At the r²SCAN level, Sc₂InAlN₄ (C2/m) (-0.8% uniaxial strain along [100]) shows a distance from Sc to its farthest first-shell neighbor of 2.327 Å and an avg. transverse strain ε_T of 0.152 %.

According to r²SCAN, Sc₃InN₄ (Pmmm) (-2.4% biaxial strain in the (010) plane) has a distance from Sc to its farthest first-shell neighbor of 2.320 Å and a strain component in the direction normal to (010) of 1.769 %.

According to r²SCAN, wolframite-type ScTaO₄ (-2% uniaxial strain along [100]) has a distance from Sc to its farthest first-shell neighbor of 2.168 Å and an avg. transverse strain ε_T of 0.801 %.

According to r²SCAN, Y₃Sc₂InN₆ (C2/m) (+3.6% uniaxial strain along [010]) has a distance from Sc to its farthest first-shell neighbor of 2.467 Å and an avg. transverse strain ε_T of -0.759 %.

At the GGA-PBEsol level, orthorhombic GdScO₃ (+2% uniaxial strain along [100]) shows a distance from Sc to its farthest first-shell neighbor of 2.121 Å and an avg. transverse strain ε_T of -0.656 %.

At the r²SCAN level, Sc3CuO6 (P-1) (+3% biaxial strain in the (010) plane) shows a distance from Sc to its farthest first-shell neighbor of 2.341 Å and a strain component in the direction normal to (010) of -1.547 %.

According to HSE, ScAg₃As₂O₈ (C2/m) (at 6 GPa) has a distance from Sc to its farthest first-shell neighbor of 2.085 Å and a volumetric strain of -5.618 %.

At the r²SCAN level, Sc₂InGaN₄ (Cmmm) (+1.2% biaxial strain in the (100) plane) shows a distance from Sc to its farthest first-shell neighbor of 2.303 Å and a strain component in the direction normal to (100) of -0.525 %.

At the r²SCAN level, ScInN₂ (Pmmn) (-1% uniaxial strain along [001]) shows a distance from Sc to its farthest first-shell neighbor of 2.309 Å and an avg. transverse strain ε_T of 0.237 %.

According to r²SCAN, Sc₂NiAs (Amm2) (-1% biaxial strain in the (001) plane) has a distance from Sc to its farthest first-shell neighbor of 2.949 Å and a strain component in the direction normal to (001) of 0.712 %.

At the HSE06+D3 level, ScBrI₂ (C2/m) (at 6 GPa) shows a distance from Sc to its farthest first-shell neighbor of 2.800 Å and a volumetric strain of -19.93 %.

According to r²SCAN, Sc₂SSe₂ (Immm) has a distance from Sc to its farthest first-shell neighbor of 2.711 Å.

According to r²SCAN, Sc₃GaN₄ (Pmmm) (+1.6% biaxial strain in the (010) plane) has a distance from Sc to its farthest first-shell neighbor of 2.282 Å and a strain component in the direction normal to (010) of -1.062 %.

At the r²SCAN level, wolframite-type ScNbO₄ (P2/c) (+1% biaxial strain in the (001) plane) shows a distance from Sc to its farthest first-shell neighbor of 2.219 Å and a strain component in the direction normal to (001) of -0.845 %.

At the r²SCAN level, ScAlN₂ (C2/m) (+1% uniaxial strain along [100]) shows a distance from Sc to its farthest first-shell neighbor of 2.263 Å and an avg. transverse strain ε_T of -0.156 %.

According to r²SCAN, ScMo₅ (C2/m) (at 12 GPa) has a distance from Sc to its farthest first-shell neighbor of 3.128 Å and a volumetric strain of -5.048 %.